crystal  space group  case  theory  remark  result
reaction Ru(CH2CHCH2)2(cod)* → Ru(cyclo[CCH2CH2CHCHCH2CH2CH])(CH2CHCH2)2* + H* on Ru(0001) precovered with 7.5 O per nm²  -  1.59 nm² cell, cod: 1,5-cyclooctadiene  optB88-vdW//rev-vdW-DF2  the same calculation in rev-vdW-DF2 missed its lab check on clean surfaces' barriers; the barrier may be too high, as the path starts above the reactants' lowest state; any barrier to entering the layer is left out  ETS relative to the gas-phase reactant -0.19 eV
the reaction Al(acac)Cl* → AlCl* + acac* on Al/Cu-terminated η2-CuAl(001) (axes b < c < a)  -  acac: acetylacetonate  harmonic transition-state theory on rev-vdW-DF2  this method missed its lab check on barriers  decadic logarithm of the forward rate coefficient in s⁻¹ at 200 °C -3.2; decadic logarithm of the forward rate coefficient in s⁻¹ at 300 °C 0.1; decadic logarithm of the forward rate coefficient in s⁻¹ at 400 °C 2.4; base-10 logarithm of the per-site reverse rate constant in s⁻¹ at 300 °C and unit coverages 8.2
bond cleavage in SiH₂I₂* yielding SiHI₂* and H* on the Co/Si-terminated (100) facet of CoSi decorated with Si adatoms at 13.7 nm⁻²  -  1.17 nm² cell  rev-vdW-DF2  not checked against measurements  ΔE of reaction with adsorbates at infinite separation -1.03 eV
Mo(N(CH3)2)4 adsorbed on Si-terminated tetragonal MoSi2(112) precovered with 4.8 H per nm²  -  1.65 nm² cell  optB88-vdW//rev-vdW-DF2  the same calculation in rev-vdW-DF2 missed its lab check on clean surfaces  binding energy to the surface (negative if bound) -3.21 eV
β-Si3N4(0001) with 6.0 OH and 6.0 NH per nm²  -  reaction O-H* + InMe3 → O-InMe2* + CH4 (first ligand exchange), 1.50 nm² cell  rev-vdW-DF2//r2SCAN+rVV10  not checked against measurements  adsorption energy E_ads of the reactant (negative = exothermic) -0.67 eV; final-state energy with the by-product desorbed, referenced to the isolated reactants -1.49 eV; net energy change from isolated reactants to isolated products at the most favorable site examined -1.51 eV; reaction energy ΔE from non-interacting reactants to adsorbed products, desorption not included -1.67 eV; desorption energy of the gas-phase product 0.18 eV
4H-SiC  P6₃mc, No. 186  vanadium substituting for Si complexed with an interstitial F atom, 4H polytype, charge +1, spin 1/2, on the quasi-cubic site of Si, about C1 symmetry, nucleus: V with 1 F at 1.85 Å, 4 C at 1.91 to 2.14 Å and 3 Si at 2.52 to 2.57 Å, part of the defect and with the most spin  DD-PBE0 on HSE06 geometries  not checked against measurements; the sign means little, as η is near 1  ⁵¹V quadrupolar coupling constant -4.59 MHz
cubic Y2O3  Ia-3  interstitial P, in the lowest form on its migration path  HSE  a rival form or path lies close; not checked against measurements  lowest principal value of the elastic dipole tensor for q = -1, EF = E_VBM (positive = expansive) 3.8 eV; median eigenvalue of Pij for q = -1 and EF = Ev (positive = lattice expansion) 13.9 eV; largest principal elastic dipole component, q = -1, Fermi level referenced to and set at the VBM (positive sign for lattice dilation) 29.8 eV
CHCCHCHCCH₂C(a) → CCH₂CCHCHCC(a) + H(a) on the Ir(100) facet  -  -  harmonic transition-state theory on optB88-vdW//rev-vdW-DF2  the same calculation in rev-vdW-DF2 missed its lab check on barriers  decadic logarithm of the forward rate coefficient in s⁻¹ at 200 °C 3.4; decadic logarithm of the forward rate coefficient in s⁻¹ at 300 °C 5.1; decadic logarithm of the forward rate coefficient in s⁻¹ at 400 °C 6.4; base-10 logarithm of the per-site reverse rate constant in s⁻¹ at 300 °C and unit coverages 6.9
reaction Rh(C2H4)2(Cp)* → Rh(C2H4)(Cp)* + C2H4* on Rh(211) precovered with 7.9 NH per nm²  -  1.78 nm² cell  RPBE//rev-vdW-DF2  the layer rearranges into a higher form than its reference, and a lower one may exist; the reactant is unbound in this method, so this means little  activation energy (Ea) relative to the adsorbed reactant state 2.70 eV
orthorhombic (Pca2_1) Hf₀.₅Zr₀.₅O₂(111) ferroelectric capacitor with Ru(0001) electrodes at zero bias  -  6 cation planes thick, ordered alloy, hcp Ru strained to fit the film, abrupt single-domain model, polarization counted from cubic fluorite, with Mo in place of all the outermost cations and 1 O added for each outermost cation at its top interface, at the top electrode  PBEsol with a finer k-mesh on r2SCAN+rVV10 geometries  the same calculation in r2SCAN+rVV10 missed its lab check; rough, as the potential in the film isn't linear; includes any change in the interface's bonding  switching-induced shift of the electron injection barrier (P away from minus toward the electrode) 0.18 eV
reactant complex of the gas-phase abstraction Ni(dmap)2 + CH3 → Ni(CH3N(CH3)CH2CH(CH2)O)(dmap) + CH4  -  doublet; dmap: 1-dimethylamino-2-propoxide  PW6B95-D3(BJ)//ωB97X-D3(BJ)  not checked against measurements  ΔH(298 K) relative to separated reactants -12.0 kJ mol⁻¹
an O vacancy near the interface of amorphous Al2O3 on monolayer MoS2  -  3.8 Å into the amorphous Al2O3 from interface 2, at a site bonded to 3 Al  r2SCAN+rVV10  one site in one model; one charge is only metastable; not converged with the cell's size; the same calculation in HSE06 missed its lab check  E(+1/0) − Ev, 1L-MoS₂ 2.19 eV
Ni(dmap)2 adsorbed on Ni/Si-terminated NiSi(111) precovered with 2.6 Si per nm²  -  1.54 nm² cell, dmap: 1-dimethylamino-2-propoxide  optB88-vdW//rev-vdW-DF2  the same calculation in rev-vdW-DF2 missed its lab check on clean surfaces; an adsorbed state may be short-lived; the clean surface was searched harder than the layer; it binds differently on the clean surface  ΔΔE_ads vs. clean surface (positive = weaker binding) 2.83 eV
gaseous FeBr  -  name: iron monobromide  binary-encounter-Bethe (BEB) theory on G0W0 levels//ωB97X-D3(BJ)  not checked against measurements; a ground state's spin is unsure  peak electron-impact total ionization cross section (TICS) 8.47 Å²; electron ionization (EI) cross-section peak energy 62 eV
amorphous SiO2 with one OH group to six Si (modelled as Si36O75H6)  -  reaction Si-OH + CH3OH → Si-OCH3 + H2O of one molecule with one Si-OH bond, at one 1.61 Å bond picked as typical, with the attacked Si bonded to 4 O, and the leaving O to 1 H and 1 Si at an angle of 127° to the bond, at the transition state  r2SCAN+rVV10  the glass is a bond-switching model; the highest of 2 saddles; a higher saddle may lie on the way  imaginary vibrational frequency with the remaining glass atoms frozen 726 cm⁻¹; d(Si–O) between the attacked and leaving atoms 1.78 angstrom; Si–O distance (attacked atom to the molecule's O) 1.86 angstrom; distance between the O of the molecule and the transferred H 1.33 angstrom; d(O_leaving–H_transferred) 1.11 angstrom
clean rutile-TiO₂(110) slab  -  C atom (in C6H14N; bonded to 3 H and C; one of 4 alike) of the adsorbed product of the step SiH3(NiPr2) → SiH3* + NiPr2*, coverage 0.87 per nm²  HSE06 ΔSCF on r2SCAN+rVV10 geometries  not checked against measurements; the product may have lower forms  BE(C 1s) − BE(C 1s, C bonded to 3 H and C in SiH₃(NiPr₂) gas) -0.33 eV
Al(dmap)Cl2 adsorbed on Al/Cu-terminated θ-CuAl2(101)  -  dmap: 1-dimethylamino-2-propoxide  optB88-vdW//rev-vdW-DF2  the same calculation in rev-vdW-DF2 missed its lab check  binding energy to the surface (negative if bound) -1.77 eV; E_f vs. Al(s), CH₄(g), H₂O(g), NH₃(g), HCl(g) and H₂(g) -1.65 eV
rock-salt MgO  -  (Ga_Mg–N_O) defect complex, charge +1, spin 1/2, about C2v symmetry, nucleus: Ga with 1 N at 1.99 Å and 5 O at 2.02 to 2.06 Å, part of the defect, 1.99 Å from the atom with the most spin  r2SCAN on HSE06 geometries  the isotropic part lacks core polarization; in a test radical the isotropic part was over 25% off the all-electron value  Fermi contact term for ⁶⁹Ga -107 MHz; anisotropic part (A∥ − a_iso)/2 of the ⁶⁹Ga hyperfine interaction 1.06 MHz
tantalum nitride Ta₄N₅  I4/m, No. 87  Kᵢ  RPBE on r2SCAN geometries  not checked against measurements  solution energy of K relative to bulk K 4.66 eV
Y-O bond breaking by H₃PO₄(aq) in Y₂O₃ modeled as an Y(OH)₂(H₂O)-OY(OH)₂(H₂O) cluster  -  3 further explicit waters, etchant at 1 mol/L, a path on which the metal first binds the new group  ωB97M-V/C-PCM//B3LYP-D4  this method missed its lab check; in ωB97M-V/SMD it lies below a neighboring minimum, so is no barrier from that side; includes the metal's uptake of water; the metal may hold too few waters; forms with a further bridge, which can be much lower, were left out  Gibbs free energy ΔG at 25 °C of the second transition state, in which the Y–O bond forms and hydrogen is transferred, referenced to infinitely separated reactants -175.8 kJ mol⁻¹; TS3 free energy vs. free reactants (Y-O bond rupture, 25 °C) -173.2 kJ mol⁻¹
clean W-terminated WC(0001) surface with an adsorbed Mg_3 cluster  -  lowest heaped or upright form  r2SCAN+rVV10  the program warned about an electronic state; the heaped form may be barely stable, or a saddle  shortest intracluster Mg–Mg distance 2.95 angstrom; distance to the nearest surface W atom 2.93 angstrom; net atomic charge summed over the cluster, Bader method 1.09 e; μ_spin(cluster), Hirshfeld 0.5 Bohr magnetons; binding energy of the cluster to the surface, relative to the free cluster in the same frozen geometry (positive if bound) 2.82 eV
hydrogen-terminated germanium (111) surface with a single hydrogen atom on every outermost germanium atom  -  ordered monolayer of the alkyne C12H5F17 (Ge-H* + R-C≡CH → Ge-CH=CHR*, R = 1H,1H,2H,2H-perfluorodecyl), 3.61 molecules per nm², 2 per cell  r2SCAN+rVV10 on rev-vdW-DF2 geometries  not checked against measurements  grafting energy per molecule from the vapour onto the ungrafted surface (favourable when negative) -2.80 eV
α-cristobalite SiO₂(101) with a single-silanol density of 4.9 nm⁻²  -  band of the O-H stretch of hydrogen-bonded OH bonded to Si (one mode per cell) at the reacting site after the step O-HfCl3* + MeNH2 → O-HfCl2(NHMe)* + HCl (earlier: HfCl4 binds at O-H and loses Cl as HCl), 1.6 nm² cell  r2SCAN+rVV10  the product may have lower forms  average length of the stretching bonds 0.995 angstrom; Cartesian interatomic force constant along the bond 34.1 eV/Å²; hydrogen-bonding distance r(H···N) 1.82 angstrom
c-ZrO₂ (100) slab in vacuum (Fm-3m, 6 cation layers)  -  with 1 H2O taken up on each face per 26 Å² cell  r2SCAN+rVV10  not checked against measurements; the film left that phase as it relaxed, and what it became depends on the search  mean cation–O bond length for 2-coordinate O at the surface 2.01 angstrom; average Bader charge of surface O_2c -1.27 e; mean cation–O bond length for 3-coordinate O at the surface 2.14 angstrom; average Bader charge of surface O_3c -1.35 e; mean surface M–(μ_2-OH) distance 2.17 angstrom; Bader group charge averaged over surface OH species with 2-fold cation coordination -0.68 e